Task: estimate the B3LYP result for trigonal Al2InN3 (space group P-3m1, trigonal) (uniaxially strained by +3% along [1-100]).
Answer: calculated VBM–CBM gap 3.93 eV

Task: estimate the GLLB-SC result for orthorhombic PtRb2Te2 (space group Immm, orthorhombic).
Answer: calculated VBM–CBM gap 1.77 eV

Q: What does HSE03 give for tetragonal AlCu (space group P4/mmm, tetragonal)?
A: The calculated VBM–CBM gap is 0.00 eV.
In experiments on AlCu (body-centered orthorhombic), the band gap is 0 eV (metallic, no gap).

Task: estimate the AM05 result for orthorhombic Pt4CrV (space group Pmmm, orthorhombic) (under uniaxial strain of +3% in the [010] direction, other dimensions fixed).
Answer: calculated VBM–CBM gap 0.00 eV

Task: estimate the LDA result for cubic Sc4Sb3Se (space group Pm-3m, cubic).
Answer: calculated VBM–CBM gap 0.00 eV

Q: What does B3LYP give for rhombohedral AlZnAsSe (space group R3m, rhombohedral)?
A: The calculated VBM–CBM gap is 2.79 eV.

Q: What does r²SCAN give for Cs5CuSbAs (space group R3m)?
A: The calculated VBM–CBM gap is 1.22 eV.

Q: What does HSE12s+SOC give for monoclinic In4BAs2PSb2 (space group Cm, monoclinic)?
A: The calculated VBM–CBM gap is 0.37 eV.

Task: estimate the r²SCAN result for cubic NbInO4 (space group F-43m, cubic).
Answer: calculated VBM–CBM gap 5.02 eV

Q: What does HSEsol give for SrRh2B2N (space group I4/mmm) (at 5 GPa)?
A: The calculated VBM–CBM gap is 0.00 eV.

Task: estimate the HSE06@PBE result for rhombohedral ZnSiN2 (space group R-3m, rhombohedral) (under uniaxial strain of +2.4% in the [0001] direction, other dimensions fixed).
Answer: calculated VBM–CBM gap 3.53 eV

Task: estimate the r2SCAN+SOC result for rhombohedral YAg2RbCl6 (space group R-3, rhombohedral) (in the unit cell of KAg2YCl6).
Answer: calculated VBM–CBM gap 3.72 eV

Task: estimate the HSE06 result for Sr4SbCl5 (space group Immm) (on the lattice of Ba4SbCl5).
Answer: calculated VBM–CBM gap 2.25 eV

Q: What does N12 give for monoclinic ordered Sn0.375Ge0.625 (space group Cm, monoclinic)?
A: The calculated VBM–CBM gap is 0.00 eV.

Q: What does WC give for V4In2CO (space group P-3m1)?
A: The calculated VBM–CBM gap is 0.00 eV.

Q: What does DD-r2SCANH give for Cs3TaS2Se2 (space group Fmm2) (-2% biaxial strain in the (001) plane)?
A: The calculated VBM–CBM gap is 4.57 eV.

Q: What does GFN1-xTB (tight binding) give for h-BN (space group P6_3/mmc, hexagonal) (under uniaxial strain of +3.6% in the [1-100] direction, other dimensions fixed)?
A: The calculated VBM–CBM gap is 3.88 eV.
When unstrained BN (hexagonal, P63/mmc) is measured, the band gap is 6.4 eV (approximate).

Q: What does BEEF-vdW give for BaBiAsO6 (space group P312) (on the lattice of SrBiAsO6)?
A: The calculated VBM–CBM gap is 1.63 eV.

Q: What does PBEsol give for tetragonal Al2Cu2RhPtTi2 (space group P-4m2, tetragonal)?
A: The calculated VBM–CBM gap is 0.00 eV.

Task: estimate the B3PW91 result for rhombohedral SrSbH (space group R3m, rhombohedral).
Answer: calculated VBM–CBM gap 1.32 eV

Task: estimate the optB88-vdW result for trigonal MoTiSi2C4 (space group P3m1, trigonal) (external pressure of 12 GPa).
Answer: calculated VBM–CBM gap 0.00 eV

Task: estimate the PBEsol result for tetragonal Ga3AsSb2 (space group P-4m2, tetragonal).
Answer: calculated VBM–CBM gap 0.00 eV

Q: What does HSE06 give for rhombohedral ordered Hg0.2Zn0.8S0.2Te0.8 (space group R3m, rhombohedral) (uniaxially strained by -0.5% along [1-100])?
A: The calculated VBM–CBM gap is 0.68 eV.

Task: estimate the HSEsol result for orthorhombic TeO2 (space group Fdd2, orthorhombic).
Answer: calculated VBM–CBM gap 4.36 eV
Measurements on TeO2 (α, P41212) find an optical gap of 3.75 eV.

Task: estimate the SCAN+rVV10 result for rhombohedral ordered ScSe0.5Te0.5 (space group R-3m, rhombohedral).
Answer: calculated VBM–CBM gap 0.00 eV

Q: What does HSE06 give for K3La3S3Te2Se (space group Cm)?
A: The calculated VBM–CBM gap is 2.65 eV.

Task: estimate the WC result for cubic Au3Ge (space group Pm-3m, cubic).
Answer: calculated VBM–CBM gap 0.00 eV

Task: estimate the LC-ωPBE result for C5N4 (space group R3c) (at 1.5 GPa).
Answer: calculated VBM–CBM gap 13.29 eV

Task: estimate the PBE0-1/3 result for MgBi2O6 (space group P42/mnm) (+2% uniaxial strain along [001]).
Answer: calculated VBM–CBM gap 2.25 eV
In the lab, unstrained MgBi2O6 (P42/mnm) shows an optical gap of 1.8 eV (diffuse reflectance).

Q: What does HSE06+D3 give for trigonal AlAsSiSe (space group P3m1, trigonal) (under uniaxial strain of +2% in the [11-20] direction, other dimensions fixed)?
A: The calculated VBM–CBM gap is 1.59 eV.

Task: estimate the HSE06 result for tetragonal PbAgBaNaSe4 (space group I-4, tetragonal).
Answer: calculated VBM–CBM gap 1.15 eV

Q: What does WC give for Ti6SnSb2 (space group P-62m)?
A: The calculated VBM–CBM gap is 0.00 eV.